DFT results

We ran r²SCAN on TaTiCo3Cu in R3m (+2.4% uniaxial strain along [0001], other dimensions held) and found that its density of states within about 0.2 eV of the Fermi level is 1.235 states/eV per atom, its energy relative to the unstrained cell is 8.661 meV/atom and its uniaxial stress, positive in tension is 8.783 GPa.
When CrCo4Ga3 in P4/mmm is calculated with OFR2, the density of states within about 0.2 eV of the Fermi level is 0.540 states/eV per atom, the spin polarisation near the Fermi level is 56.08 % and the largest spin moment on one atom is 1.639 μB.